At the non-spin-polarized r²SCAN+rVV10//rev-vdW-DF2 level, COH* dissociation to CO* + H* at the (111) surface of platinum (remark: the same calculation in rev-vdW-DF2 missed its lab check; these minima needn't be the lowest) shows a forward barrier height from the neighbouring reactant-side minimum to the transition state of 0.993 eV and an E_a,rev from the local minimum directly following the TS of 1.272 eV.
At the PBEsol ΔSCF on r²SCAN+rVV10 geometries level, an N atom (bonded to N and O) of intact adsorbed N2O on clean (-111)-oriented monoclinic ZrO2 surface (adsorbed at an areal density of 0.75/nm²) (remark: not checked against measurements; less sure, as electrons probably drifted into a level that the hole pulls down) shows a core-level N 1s binding-energy shift (relative to N bonded to N and O in gaseous N2O) of -1.73 eV.
According to ωB97M-V/SMD//B3LYP-D4, the intermediate in the aqueous oxidation of the Si-Si bond of SiF-Si at a corner of a ten-atom cage cut from silicon and capped with H, as on a (111) face (a cluster model of silicon) by H2O2 with F⁻ (3 further explicit waters, etchant at 1 mol/L, its parts already together, multistep oxidation; at this point: adduct) has a Wiberg bond index (WBI) for the Si-Si bond to the departing group of 0.75, a q_IAO(central Si) of 0.77 e, an IAO partial charge of the leaving silicon atom of 0.08 e and a WBI of the newly formed Si–O bond of 0.61.
At the rev-vdW-DF2 level, the reaction Al(iPr-amd)(CH3)* → Al(CH3)* + iPr-amd* on Al/Cu-terminated θ-CuAl2(101) (iPr-amd: N,N'-diisopropylacetamidinate) (remark: this method missed its lab check; the surface itself rearranges) shows a transition-state energy relative to the adsorbed reactant of 1.28 eV.